Computed values

Calculations on RuRh3As12 [R-3] with PBEsol, Reuss's bound at 300 K yield a bulk modulus in the Reuss approximation at room temperature calculated with the PBEsol functional of 128 GPa.
Calculations on B2Ir3Tm [P6/mmm] with PBEsol, Reuss's bound at 300 K yield a bulk modulus in the Reuss approximation at room temperature calculated with the PBEsol functional of 260.1 GPa.
Calculations on Cd4Pt2Sr [P4_2/mnm] with PBEsol, Reuss's bound at 300 K yield a bulk modulus in the Reuss approximation at room temperature calculated with the PBEsol functional of 77.6 GPa.
Calculations on BaHgLi2Sb2 [P3m1] with PBEsol, Reuss's bound at 300 K yield a bulk modulus in the Reuss approximation at room temperature calculated with the PBEsol functional of 36 GPa.
Calculations on KO6W2 [P4/mmm] with PBEsol, Reuss's bound at 300 K yield a bulk modulus in the Reuss approximation at room temperature calculated with the PBEsol functional of 227.5 GPa.
With PBEsol, Reuss's bound at 300 K, we obtain for AlGe3Si6 [I-4m2] a bulk modulus in the Reuss approximation at room temperature calculated with the PBEsol functional of 78 GPa.
With PBEsol, Reuss's bound at 300 K, we obtain for FePV [Pnma] a bulk modulus in the Reuss approximation at room temperature calculated with the PBEsol functional of 257.3 GPa.
With PBEsol, Reuss's bound at 300 K, we obtain for Hg4Pd2PrTl3 [Amm2] a bulk modulus in the Reuss approximation at room temperature calculated with the PBEsol functional of 57.3 GPa.
With PBEsol, Reuss's bound at 300 K, we obtain for MgPdPrZn3 [Amm2] a bulk modulus in the Reuss approximation at room temperature calculated with the PBEsol functional of 78.5 GPa.
With PBEsol, Reuss's bound at 300 K, we obtain for CeCo12B6 [R-3m] a bulk modulus in the Reuss approximation at room temperature calculated with the PBEsol functional of 228.1 GPa.
With PBEsol, Reuss's bound at 300 K, we obtain for In2NiTb [Cmcm] a bulk modulus in the Reuss approximation at room temperature calculated with the PBEsol functional of 86.6 GPa.
With PBEsol, Reuss's bound at 300 K, we obtain for TiTaB4 [Immm] a bulk modulus in the Reuss approximation at room temperature calculated with the PBEsol functional of 282 GPa.
With PBEsol, Reuss's bound at 300 K, we obtain for BiHgTl3 [I4mm] a bulk modulus in the Reuss approximation at room temperature calculated with the PBEsol functional of 31.5 GPa.
Calculations on β-PdSnYb with PBEsol, Reuss's bound at 300 K yield a bulk modulus in the Reuss approximation at room temperature calculated with the PBEsol functional of 80.4 GPa.
Calculations on AsNiP2Si2 [Imm2] with PBEsol, Reuss's bound at 300 K yield a bulk modulus in the Reuss approximation at room temperature calculated with the PBEsol functional of 102.1 GPa.
With PBEsol, Reuss's bound at 300 K, we obtain for Bi2NaTl [P4/mmm] a bulk modulus in the Reuss approximation at room temperature calculated with the PBEsol functional of 34 GPa.
Calculations on zirconium monogermanide [Cmcm] with PBEsol, Reuss's bound at 300 K yield a bulk modulus in the Reuss approximation at room temperature calculated with the PBEsol functional of 129.4 GPa.
With PBEsol, Reuss's bound at 300 K, we obtain for Ga2Ir [Cmcm] a bulk modulus in the Reuss approximation at room temperature calculated with the PBEsol functional of 170.4 GPa.
With PBEsol, Reuss's bound at 300 K, we obtain for CrB-type niobium monoboride a bulk modulus in the Reuss approximation at room temperature calculated with the PBEsol functional of 270 GPa.
With PBEsol, Reuss's bound at 300 K, we obtain for AlNiTb [P-62m] a bulk modulus in the Reuss approximation at room temperature calculated with the PBEsol functional of 95.3 GPa.
With PBEsol, Reuss's bound at 300 K, we obtain for CuSb3Zr5 [P6_3/mcm] a bulk modulus in the Reuss approximation at room temperature calculated with the PBEsol functional of 124.1 GPa.
Calculations on Dy2InTl5 [P4/mmm] with PBEsol, Reuss's bound at 300 K yield a bulk modulus in the Reuss approximation at room temperature calculated with the PBEsol functional of 53.9 GPa.
Calculations on Ga4NbNi4 [P6_3/mmc] with PBEsol, Reuss's bound at 300 K yield a bulk modulus in the Reuss approximation at room temperature calculated with the PBEsol functional of 154.3 GPa.
With PBEsol, Reuss's bound at 300 K, we obtain for Ag5HgInPd [P4/mmm] a bulk modulus in the Reuss approximation at room temperature calculated with the PBEsol functional of 108 GPa.
With PBEsol, Reuss's bound at 300 K, we obtain for Ga3P2Si5 [R3m] a bulk modulus in the Reuss approximation at room temperature calculated with the PBEsol functional of 82.3 GPa.
Calculations on I12MnZr6 [R-3] with PBEsol, Reuss's bound at 300 K yield a bulk modulus in the Reuss approximation at room temperature calculated with the PBEsol functional of 14.5 GPa.
With PBEsol, Reuss's bound at 300 K, we obtain for B2Hf3N3Sc [P3m1] a bulk modulus in the Reuss approximation at room temperature calculated with the PBEsol functional of 248 GPa.
Calculations on Na2Tl5Tm [P4/mmm] with PBEsol, Reuss's bound at 300 K yield a bulk modulus in the Reuss approximation at room temperature calculated with the PBEsol functional of 25 GPa.
Calculations on Al6AuDy2Si4 [R-3m] with PBEsol, Reuss's bound at 300 K yield a bulk modulus in the Reuss approximation at room temperature calculated with the PBEsol functional of 87.1 GPa.
With PBEsol, Reuss's bound at 300 K, we obtain for Ge2IrTh2 [C2/m] a bulk modulus in the Reuss approximation at room temperature calculated with the PBEsol functional of 107 GPa.
With PBEsol, Reuss's bound at 300 K, we obtain for Si2Zr3 [P4/mbm] a bulk modulus in the Reuss approximation at room temperature calculated with the PBEsol functional of 136.8 GPa.
Calculations on HfZr [P-6m2] with PBEsol, Reuss's bound at 300 K yield a bulk modulus in the Reuss approximation at room temperature calculated with the PBEsol functional of 104 GPa.